First-principles data

[HSE06 hybrid DFT] alpha-LiUO2(PO4) (P-1): calculated band gap = 4.3 eV
[HSE06 hybrid DFT] Bi3Br2KO4 (Amm2, #38): calculated band gap = 3.3 eV